Calculated properties

When the Mg_Si–Ti_Si complex in 4H-SiC [P6₃mc] (4H polytype, charge -1, spin 1/2, on the quasi-cubic site of Si and the quasi-cubic site of Si, about C1 symmetry, nucleus: C with 4 Si at 1.88 to 1.90 Å, 2.88 Å from the atom with the most spin) is calculated with DD-PBE0 on HSE06 geometries, the ¹³C Fermi contact term a is 11.6 MHz, the b(¹³C) (where A∥ = a + 2b) is 6.21 MHz and the Voronoi spin population of the atom is 0.055 electrons. When C on O's site next to interstitial Cu in α-quartz SiO2 [P3221] (net spin 1 μB at charge +2 and 2 μB at charge +1) is calculated with HSE06 hybrid DFT (remark: may be a broken-symmetry spin state; the spin is unsure; such energies were too low in their lab check), the photon energy of vertical emission on electron capture at charge +2, if radiative is 5.71 eV and the vertical absorption energy for exciting a valence band electron to the defect at charge +2 is 2.11 eV. We ran HSE06 (partly with r2SCAN force constants) + T-matrix and Boltzmann transport on Pd_Mg in MgO [Fm3̄m] (charge state 0, 2 unpaired spins, defect concentration 1e20 cm⁻³) (remark: the same calculation in r2SCAN missed its lab check; leaves out scattering by the defect's spin or reorientation) and found that its lattice thermal conductivity reduction at 300 K is 23 % and its 300 K thermal resistivity rise due to defects is 5.6 m K/kW. We ran optB86b-vdW on r2SCAN geometries on Nb on Co's site in CoSi2 [Fm-3m] (remark: not checked against measurements) and found that its dissolution energy of Nb with elemental bulk Nb and Co as reference states is 2.74 eV. We ran r2SCAN+rVV10 on the reaction (O)2Ti(NMe2)2* + H2O → (O)2Ti(NMe2)(OH)* + HNMe2 (co-reactant's ligand exchange; following O-H* + Ti(NMe2)4 → O-Ti(NMe2)3* + HNMe2 and then O-H* + O-Ti(NMe2)3* → (O)2Ti(NMe2)2* + HNMe2; the grafted Ti is bonded to two O of the surface) on hydroxylated anatase TiO2(001), with 4.7 terminal OH per nm² (1.28 nm² cell) (remark: other bonds change too; the starting fragment isn't quite the equation's) and found that its ZPE(TS) − ZPE(adsorbed state) is -0.04 eV and its ZPE(adsorbed state before reaction) − ZPE(separated reactants) is 0.11 eV. When the C_O–Mg_Zr complex in m-ZrO₂ (charge +1, spin 1/2, on the O site with 3 Zr at a mean 2.09 Å, about C1 symmetry, nucleus: C with 2 O at 1.36 to 1.40 Å, 1 Mg at 2.10 Å and 1 Zr at 2.36 Å, part of the defect and with the most spin) is calculated with r2SCAN on HSE06 geometries (remark: this charge is never the stable one), the Voronoi spin population of the atom is 0.534 electrons. We ran optB88-vdW//rev-vdW-DF2 on CHCN* on Al/Cu-terminated η2-CuAl(001), Miller indices in the b < c < a setting (remark: the same calculation in rev-vdW-DF2 missed its lab check) and found that its E_form (ref. CH₄(g), NH₃(g), H₂(g)) is 2.36 eV. We ran DD-r2SCAN on Fe on B's site in cubic BAs [F-43m] (net spin 5 μB at charge 0 and 4 μB at charge -1) (remark: the spin is unsure) and found that its acceptor ionization energy (0/-1) is 0.67 eV and its charge-state transition level (0/-1) under the CBM is 1.21 eV.